Simulation summary

otherwise uncovered (10-10) surface of InN, reaction SiH3* + H* → SiH2* + H2(g) (elimination from an adsorbed fragment; the group's H leaves with the other site's H) at two bonded surface atoms (In-H and N-SiH3), 1.61 nm² simulation cell; HSE06-D3(BJ)//r²SCAN+rVV10 (remark: not checked against measurements); overall reaction energy, products separated 2.24 eV; energy change of reaction up to the adsorbed products 2.02 eV; energy required to desorb the gaseous product 0.22 eV
the reaction CHC(C)NH* → CHC(C)N* + H* on Co/Si-terminated CoSi2(110); RPBE//rev-vdW-DF2 (remark: not checked against measurements); ΔE_rxn (species adsorbed separately) 0.18 eV
the reaction CH3CHCH* → CH2CHCH* + H* on Rh(100); rev-vdW-DF2 (remark: not checked against measurements); ΔE_rxn (species adsorbed separately) -0.37 eV
amorphous WO3, reaction W-O + HCl → W-Cl + H-O of one molecule with one W-O bond, at one 1.93 Å bond picked as typical, with the attacked W bonded to 6 O, and the leaving O to 2 W at an angle of 109° to the bond; r²SCAN+rVV10 (remark: this method missed its lab check on reaction energies; a learned potential made the glass; its cells are open ones, with large voids; the search is unsure in glasses with a metal; the attacked bond doesn't fully break); energy of the product minus that of the free molecule plus the empty glass 0.00 eV
elementary step AlH3I(ads) + ZrI3(ads) → ZrHI3(ads) + AlH2I(ads) on Al-terminated D0_23 ZrAl3(110); rev-vdW-DF2 (remark: this method puts whole depositions too far uphill); ΔE_rxn (species adsorbed separately) -0.67 eV
reaction Al(N(CH3)2)2(iPr-amd)* → Al(N(CH3)2)2* + iPr-amd* on Al-terminated NiAl(100), iPr-amd: N,N'-diisopropylacetamidinate; r²SCAN+rVV10//rev-vdW-DF2 (remark: this method puts whole depositions too far uphill); ΔE_rxn (species adsorbed separately) -1.01 eV
bare MgO(100), ligand transfer O* + TaF5 → O-TaF4* + F*, which hands F to a top Mg atom (originally bonded to 5 O), 1.41 nm² cell; r²SCAN+rVV10 (remark: not checked against measurements; a halogen has also taken the site of a surface O); E_rxn at the lowest-energy site found, separated reactants → product -4.02 eV
CHOH* → HCO* + H* on the N-terminated ε-TaN(10-11) surface; r²SCAN+rVV10//rev-vdW-DF2 (remark: not checked against measurements); ΔE_rxn (species adsorbed separately) -2.16 eV
silicon-rich amorphous SiN:H containing 13 at.% hydrogen (modeled as Si52N56H16), reaction Si-Si + HCl → Si-Cl + H-Si of one molecule with one Si-Si bond, for cleavage of one typical 2.41 Å bond between the Si under attack (bound to 1 H, 2 N, 1 Si) and the departing Si (bound to 3 N, 1 Si, at 107°, 110° and 111° to that bond); rev-vdW-DF2 on r²SCAN+rVV10 geometries (remark: the same calculation in r2SCAN+rVV10 missed its lab check on reaction energies; the glass is a bond-switching model); energy of the product minus that of the free molecule plus the empty glass 0.48 eV
AlHF_ads → AlH_ads + F_ads on aluminum-terminated Ni2Al3(10-11); rev-vdW-DF2 (remark: this method puts whole depositions too far uphill); ΔE_rxn (species adsorbed separately) -0.19 eV
PtF5(ads) → PtF4(ads) + F(ads) on the Pt(111) surface; optB88-vdW//rev-vdW-DF2 (remark: this method puts whole depositions too far uphill); ΔE_rxn (species adsorbed separately) -0.47 eV
CH2NH* → CHNH* + H* on Al/Cu-terminated η2-CuAl(001) (axes b < c < a); RPBE//rev-vdW-DF2 (remark: not checked against measurements); ΔE_rxn (species adsorbed separately) 0.41 eV
H-covered GaP(001)-2×2, reaction Mg(C5H5)2(g) + H* → MgC5H5* + C5H6(g) (exchange with a surface group; the molecule's C atom bonds to the surface group's H atom, and the rest of the molecule stays on the surface) at a surface P atom, one H on each dimer, 1.18 nm² cell; RPBE//r²SCAN+rVV10 (remark: not checked against measurements); energy of the separated products relative to the separated reactants 0.16 eV; product-complex energy relative to the separated reactants (products adsorbed, not yet desorbed) 1.18 eV; energy required to desorb the gaseous product -1.02 eV
reaction AlCpCl* → AlCl* + (Cp)* on Al/Ru-terminated RuAl(110); RPBE//rev-vdW-DF2 (remark: this method puts whole depositions too far uphill; an adsorbate's ring lies on the surface, and has nearly left its metal); ΔE_rxn (species adsorbed separately) -0.42 eV
the reaction SiH3Br* → SiH3* + Br* on Si/Ti-terminated C54-TiSi2(131) (axes a < b < c); rev-vdW-DF2 (remark: not checked against measurements); ΔE_rxn (species adsorbed separately) -1.11 eV
elementary step CHC(O)CO* + * → CHCO* + CO* on Ir(100); optB88-vdW//rev-vdW-DF2 (remark: not checked against measurements); ΔE_rxn (species adsorbed separately) -1.45 eV
(101) surface of α-cristobalite SiO2 with 4.9 Q³ silanols per nm², reaction O-H* + O-Sn(NMe2)3* → (O)2Sn(NMe2)2* + HNMe2 (later ligand exchange; following O-H* + Sn(NMe2)4 → O-Sn(NMe2)3* + HNMe2; the grafted Sn is bonded to one O of the surface), computational cell spanning 1.63 nm^2; HSE06-D3(BJ)//r²SCAN+rVV10 with a ωB97M-V cluster correction (remark: not checked against measurements); energy of reaction including desorption of the gaseous product -0.07 eV; E_adsorbed products − E_reactants, before desorption -0.27 eV; ΔE_des (gaseous product) 0.21 eV
Ta(110) whose terrace holds 3.3 Br atoms per nm², etch step *TaBr2 + *Br → TaBr3(g) (the Ta is an adatom, and takes Br from the terrace), in-plane supercell area: 1.23 nm2; r²SCAN+rVV10 (remark: not checked against measurements; other bonds change too; the open-shell product is less sure); ΔE_rxn including desorption of the products 5.81 eV; E_des(product) 4.95 eV; desorption energy of the gaseous product from its lowest adsorbed form found 5.62 eV
amorphous GeS2 network, reaction Ge-S + NH3 → Ge-NH2 + H-S of one molecule with one Ge-S bond, lowest among the bonds of this kind examined; r²SCAN+rVV10 (remark: this method missed its lab check on reaction energies; a learned potential made the glass; includes a settling of the glass itself); energy of the product minus that of the free molecule plus the empty glass -0.91 eV
H/Ge(001)-(2×1), reaction GeH4(g) + H* → GeH3* + H2(g) (exchange with a surface group; the molecule's Ge atom gives one of its own H atoms to the leaving group, and takes the surface's) at a surface Sn atom next to Ge, 2.56 nm² simulation cell; ωB97M-V//r²SCAN+rVV10 with a CCSD(T) cluster correction (remark: not checked against measurements; the path's product lies well above the lowest); energy of the separated products relative to the separated reactants 0.73 eV; product-complex energy relative to the separated reactants (products adsorbed, not yet desorbed) 0.65 eV; energy required to desorb the gaseous product 0.08 eV
a-Si3N4 with 4.3 NH2/nm² and 4.3 NH/nm², etch step (*N)2SiF2 + HF(g) + H2O(g) → (*N)SiF3 + *NH + H2O(g) (HF breaking the Si-N back bond, with H2O as the proton's relay; once the site has reacted with 1 HF), 1.16 nm² slab cell, reaction at the Si with starting bonds of 1.59 and 1.60 Å to F and 1.71 and 1.73 Å to N, of which the 1.71 Å one is cleaved; r²SCAN+rVV10 (remark: not checked against measurements; its edge-sharing tetrahedra may be unusually reactive; one patch of a glass that a learned potential made; one site of one small amorphous model; the surface is metastable, as it has a lower form); ΔE_rxn with reactants and products at infinite separation -0.97 eV; adsorbed product complex energy with respect to the isolated reactants -1.44 eV
amorphous Zn2SiO4 network, reaction Zn-O + H2 → Zn-H + H-O of one molecule with one Zn-O bond, for one 2.01 Å Zn–O bond giving a low product, where the attacked Zn has 5 O nearest neighbours and the leaving O has 1 Si and 2 Zn at 95° and 140° to the bond; PBE0-D3(BJ) on r²SCAN+rVV10 geometries (remark: the same calculation in r2SCAN+rVV10 missed its lab check on reaction energies; a learned potential made the glass; other bonds change too; the search is unsure in glasses with a metal; reducing the cations instead may be far more favourable); energy of the product minus that of the free molecule plus the empty glass -0.66 eV
hydroxylated α-Al2O3(0001), with 15.3 bridging OH per nm², reaction O-H* + SnMe(NMe2)3 → O-SnMe(NMe2)2* + HNMe2 (first ligand exchange), computational cell spanning 1.37 nm^2; rev-vdW-DF2//r²SCAN+rVV10 (remark: not checked against measurements; other bonds change too); reaction energy with reactants and products at infinite separation -1.26 eV
FSG (SiOF) with 7 at.% F (modeled as Si36F8O68), reaction Si-O + H2S → Si-SH + H-O of one molecule with one Si-O bond, one site picked for a low-lying product, d(Si–O) = 1.63 Å, ∠Si–O–Si = 128°, attacked Si bound to 4 O, leaving O to 2 Si; PBE0-D3(BJ) on r²SCAN+rVV10 geometries (remark: the same calculation in r2SCAN+rVV10 missed its lab check on reaction energies; the glass is a bond-switching model); energy of the product minus that of the free molecule plus the empty glass 0.06 eV